First-principles data

Formula  Space group  Case  Theory  Remark  Formation energy [eV]
Ga2AlBAs4  R3m  neutral B vacancy, 72-atom cell, from the pure elements  HSE06 hybrid DFT  doubtful: it includes the strain energy of another functional's geometry  0.98
sulfur  P2₁2₁2₁  neutral single vacancy (site 1 of 4), pure-element reservoirs, 32-atom supercell  HSE06+D3(BJ)  doubtful: it includes the strain energy of another functional's geometry  0.17
Pd3ZnO6  Cmmm  neutral Zn interstitial, 40-atom cell, from the pure elements  r2SCAN+D3(BJ)  -  1.09
BaPd₈Pt₄  C2/m  neutral Pd self-interstitial, pure-element reservoirs, 26-atom supercell  r2SCAN meta-GGA  -  1.47